Calculated properties

compound & system & method & remark & ν̃_harm [1/cm] & harmonic frequency with H replaced by D [1/cm] \\
\hline
α-cristobalite SiO2(101) slab bearing 4.9 single silanols (≡Si-OH) per square nanometer of surface & band of the O-H stretch of hydrogen-bonded OH bonded to Hf and Si (one mode per cell) at the reacting site before the step O-HfCl3* + glycol → O-HfCl2(OCH2CH2OH)* + HCl (earlier: HfCl4 binds at O-H and loses Cl as HCl), supercell cross-section 1.6 nm² & r²SCAN+rVV10 & such values missed their lab check in r2SCAN+rVV10 & 3537 & 2576 \\